- As1 Nb1 Ti1 in Pnma: DFT (r2SCAN) formation energy -0.81 eV/atom
- Cl8 Co1 Li6 in Fm-3m: DFT (r2SCAN) formation energy -1.86 eV/atom
- wurtzite lithium bromide: r2SCAN+rVV10 formation energy -1.72 eV/atom; vs experiment: LiBr (NaCl type, Fm-3m): formation enthalpy -83.9 kcal/mol (298 K)
- Ba5 Sb4 in Cmce: DFT (r2SCAN) formation energy -1.31 eV/atom